Computed values

crystal & symmetry & case & functional & calculated electronic band gap [eV] & experiment \\
\hline
ZrSe$_2$ & R-3m, #166 & - & DD-PBE0 & 0.85 & ZrSe2 (C6 (CdI2 type), P-3m1): optical gap 1.2 eV (298 K) \\
zinc-blende MgTe & - & +2% uniaxial strain along [110] & DSH & 3.64 & unstrained MgTe (zincblende, F-43m): band gap 3.4 eV (direct, low temperature) \\
cubic Laves phase TaCr$_2$ & - & - & N12-SX & 0.00 & - \\
ordered Ga$_{0.5}$Al$_{0.5}$N & P4/mmm, #123 & at 12 GPa & WC & 1.30 & - \\
ordered SrZr$_{0.5}$Ti$_{0.5}$O$_3$ & C2/m, #12 & - & MN12-L & 3.45 & - \\
AgScSe$_2$ & I-42d, #122 & on the lattice of AgInSe2 & MS2 & 1.86 & - \\
Si$_4$GeC$_3$ & P-43m, #215 & - & optB88-vdW & 0.00 & - \\
Cr$_3$N$_2$ & R-3m, #166 & -1.6% uniaxial strain along [1-100] & r2SCAN & 0.00 & - \\
RbPt$_2$Se$_3$ & R-3m, #166 & - & HSE06 & 1.79 & - \\
Pt$_2$CuAl$_6$ & P-3m1, #164 & - & rVV10 & 0.00 & - \\
Mg$_5$ZnO$_6$ & P-6m2, #187 & +2% biaxial strain in the (11-20) plane & WC & 2.64 & - \\
Al3GaO4 & P1 & - & HSE12 & 3.69 & - \\